Computed values

TiVB4 (P6/mmm)
functional: HSE06
density of states within about 0.2 eV of the Fermi level: 0.244 states/eV per atom

B2 CoGa (Pm-3m, #221)
functional: r2SCAN+SOC
density of states within about 0.2 eV of the Fermi level: 0.617 states/eV per atom

MoRe8 (I4/mmm)
functional: WC
density of states within about 0.2 eV of the Fermi level: 1.032 states/eV per atom

LuPd (Cmcm, #63), fixed YPd cell
functional: PBEsol
density of states within about 0.2 eV of the Fermi level: 0.628 states/eV per atom
mean Fermi velocity: 5.306 10⁵ m/s

Ba2NbS2Se2 (I4/mmm, #139)
functional: PBEsol
density of states within about 0.2 eV of the Fermi level: 0.518 states/eV per atom
shear modulus (Hill average): 30.85 GPa
Young's modulus (Hill average): 79.71 GPa
elastic constant C11: 142.4 GPa
elastic constant C12: 40.70 GPa
elastic constant C13: 27.88 GPa

WMo2Pt (P4/mmm, #123)
functional: AM05
density of states within about 0.2 eV of the Fermi level: 0.807 states/eV per atom
mean Fermi velocity: 6.029 10⁵ m/s

CoN (F-43m), at 6 GPa
functional: vdW-DF
density of states within about 0.2 eV of the Fermi level: 0.761 states/eV per atom
mean Fermi velocity: 4.819 10⁵ m/s

Sc2AuGa3 (P3m1, #156)
functional: vdW-DF2
density of states within about 0.2 eV of the Fermi level: 0.269 states/eV per atom

NaIn3 (I4/mmm)
functional: AM05
density of states within about 0.2 eV of the Fermi level: 0.430 states/eV per atom
mean Fermi velocity: 10.15 10⁵ m/s

Mg2Y3Sc (P4/mmm), +3% uniaxial strain along [100]
functional: optB88-vdW
density of states within about 0.2 eV of the Fermi level: 1.613 states/eV per atom

YTi2Rh3 (P4/mmm), on the lattice of YHf2Rh3
functional: r2SCAN
remark: doubtful
density of states within about 0.2 eV of the Fermi level: 0.716 states/eV per atom

SrZn2GaGe (Imm2, #44)
functional: PBEsol
density of states within about 0.2 eV of the Fermi level: 0.217 states/eV per atom
shear modulus (Hill average): 39.90 GPa
Young's modulus (Hill average): 98.12 GPa
Drude plasma energy (mean over directions): 4.501 eV
resistivity times mean free path, ρλ (mean over directions): 21.61 10⁻¹⁶ Ω m²
Poisson's ratio (Hill average): 0.229